Simulation summary

Co2NiCu (P3m1), (11-20) surface, 3.7 Å film by r²SCAN => net moment 1.2 μB/atom
rhombohedral Tl2MnSnCl6(11-20) surface (R-3, rhombohedral), 11.1 Å thick film by LDA (remark: not the ground state) => net moment 0.5 μB/atom
quaternary Heusler MnRhCoSn(110) surface, 8.6 Å thick film by HSE06 => net moment 1.5 μB/atom
tetragonal Mn4FeAl5(110) surface (P4/mmm, tetragonal), 7.9 Å thick film by HSE06 => net moment 1.6 μB/atom
hexagonal U2Co3Si(10-10) surface (P6_3/mmc, hexagonal), 8.7 Å thick film by PBEsol => net moment 0.2 μB/atom
NbCrS5 (P21/m), sheet, 1 layer by HISS => net moment 0.4 μB/atom
monoclinic VSn3SSe7 (Cm, monoclinic) by HSE03 => net moment 0.1 μB/atom
monoclinic Gd2Ge2O7(110) surface (C2/m, monoclinic), 16.6 Å thick film by HSE06 => net moment 1.3 μB/atom
tetragonal Fe2IrAl3(101) surface (P4/mmm, tetragonal), 11.0 Å thick film by LDA => net moment 0.3 μB/atom
orthorhombic RhMoO5 (Pmma, orthorhombic) by PBEsol => net moment 0.1 μB/atom
Ta4Cr, slab model of the (100) surface, ~7 Å slab cut parallel to {210} of the cubic parent structure, with V occupying the outermost Ta sites by SCAN+rVV10 (remark: doubtful) => net moment 0.6 μB/atom
NbRu2Fe (P4/mmm), (110) surface, 11.0 Å film by PBEsol => net moment 1.0 μB/atom